DFT results

BiScO4 (I4_1md, tetragonal) by r2SCAN+rVV10 => compression modulus 166 GPa
Mg5CdO6 (P-3m1, trigonal) by r2SCAN => compression modulus 162 GPa
Ti(SeO3)2 (P2_1/c, monoclinic) by r2SCAN => compression modulus 28 GPa
Sc2S3 (Fddd) by r2SCAN+rVV10 => compression modulus 64 GPa
RbMg4P3 (P4/mmm, tetragonal) by r2SCAN+rVV10 => compression modulus 34 GPa
Ti2MoCu (Fm-3m) by r2SCAN => compression modulus 166 GPa
Cu2TcBr6 (P2_1/c, monoclinic) by r2SCAN => compression modulus 29 GPa
CoCr2Se4 (C2/m, monoclinic) by r2SCAN => compression modulus 67 GPa
TlHoTe2 (R-3m, rhombohedral) by r2SCAN => compression modulus 34 GPa
WRh5 (P-62m, hexagonal) by r2SCAN => compression modulus 302 GPa
Li4PbMnO6 (C2, monoclinic) by r2SCAN+U => compression modulus 94 GPa
CuHgTeI (Pna2_1, orthorhombic) by r2SCAN => compression modulus 27 GPa
Sc2SiS (R-3m, rhombohedral) by r2SCAN => compression modulus 86 GPa
K2MnTe2 (Ibam, orthorhombic) by r2SCAN => compression modulus 19 GPa
La3Cu2Sn3 (Cmcm, orthorhombic) by r2SCAN => compression modulus 66 GPa
CaSc2Te4 (P2/m, monoclinic) by r2SCAN => compression modulus 38 GPa